DFT results

compound	case	theory	shortest adsorbate-to-substrate H–Ru bond distance [angstrom]
H adatom on Ru(0001) precovered with 2.0 CN per nm²	1.02 nm² surface supercell	rev-vdW-DF2	1.90